DFT results

* Li6TeS2 in Immm: GGA-PBE ΔE$_f$ -1.22 eV per atom
* tetragonal Ga$_2$Zr$_3$ in #127: GGA-PBE ΔE$_f$ -0.55 eV per atom
* hexagonal CMnN$_2$ in #194: r²SCAN ΔE$_f$ -0.31 eV per atom
* EuAuBi in P63mc: r²SCAN ΔE$_f$ -0.82 eV per atom